Task: estimate the RPBE on rescaled r2SCAN geometries result for a suspended (100)-oriented film, 0.43 nm in thickness, of AlMo₃ in Pm3̄n (3 atomic layers, both faces Al/Mo-terminated) (remark: not checked against measurements).
Answer: energy ΔE above the bulk crystal at T = 0 K with Al metal as the reservoir for atoms in excess of stoichiometry 1.059 eV atom⁻¹ and excess energy normalised by nominal surface area (T = 0 K, extra atoms referred to aluminum metal) 2.39 J m-2

Task: estimate the optB88-vdW//r2SCAN+rVV10 result for tricarbonyl(trimethylenemethane)ruthenium adsorbed on a full inhibitor layer of aniline (bound by aniline → C6H6N* + ½ H2; 2.6 per nm²), less one molecule per cell, on clean Mo(110) (1.54 nm² cell) (remark: not checked against measurements; the adsorbed molecule has taken so much charge that it has all but reacted).
Answer: adsorption energy for molecular (undissociated) adsorption, negative if favorable -4.54 eV

Task: estimate the HSE06 result for the complex formed by a silicon atom occupying a zinc lattice site and a missing zinc atom (Si_Zn–v_Zn) in zincite (ZnO) (charge +2, spin 1, about Cs symmetry, nucleus: O with 3 Zn at 1.88 to 1.92 Å, 3.44 Å from the atom with the most spin).
Answer: p contribution to the site's PAW-sphere spin magnetisation 0.039 electrons

Q: What does rev-vdW-DF2 give for the reaction Ru(acac)2* + H* → Ru(acac)* + Hacac* on Ru(10-15) (Hacac: acetylacetone (enol), acac: acetylacetonate) (remark: close to its periodic image, so may depend on the cell's size)?
A: The length of the breaking Ru-O bond in the transition state is 3.43 Å, the d_TS(O-H), forming bond is 1.38 Å, the rigid-slab imaginary frequency at the first-order saddle point, given as a positive number is 1065 cm⁻¹, the net atomic Bader charges summed over the adsorbate in the transition state is -0.99 e and the E_ZPE(TS) − E_ZPE(IS) is -0.12 eV.

Q: What does PBEsol give for wurtzite Zn0.67Mg0.33O with Ce on 2.08% of the cation sites and compensating vacancies on 2.08% of the cation sites (stress-free, one quasi-random Zn30Mg16CeO48 cell) (remark: the same calculation in r2SCAN+rVV10 missed its lab check)?
A: The ion-clamped dielectric constant perpendicular to c is 4.17 and the high-frequency dielectric constant parallel to the c axis is 4.26.

Task: estimate the CCSD(T)//ωB97X-D3(BJ) result for gaseous TeCl(NMe2) (name: chloro(dimethylamido)tellurium) (remark: not checked against measurements).
Answer: vertical ionization energy 8.31 eV, adiabatic ionisation energy 7.90 eV, electron affinity at the fixed neutral geometry 0.20 eV, AEA 1.46 eV and VDE of the anion 2.83 eV

Task: estimate the ωB97M-V//ωB97X-D3(BJ) result for the gas-phase dissociative electron attachment e⁻ + MeNHNH2 → NHMe + NH2⁻ (parent molecule: methylhydrazine) (remark: not checked against measurements).
Answer: thermodynamic threshold (T = 0 K) 2.04 eV

Task: estimate the ωB97M-V//ωB97X-D3(BJ) result for the gas-phase ligand exchange Nb((CH3)3CN)(N(CH3)2)3 + SiH2Cl2 → Nb((CH3)3CN)(N(CH3)2)2Cl + SiH2ClN(CH3)2 (remark: not checked against measurements).
Answer: H(products) − H(reactants) at 298 K -78.5 kJ/mol, Gibbs free energy of reaction at 100 °C and 1 bar -84.0 kJ/mol, Gibbs free energy of reaction at 200 °C and 1 bar -85.1 kJ/mol, Gibbs free energy of reaction at 300 °C and 1 bar -86.2 kJ/mol and Gibbs free energy of reaction at 400 °C and 1 bar -87.2 kJ/mol